When CuBiH$_{4}$ in Cmmm (under 4 GPa) is calculated with PBE+D3(BJ), the volume is 10.2 Å³ per atom.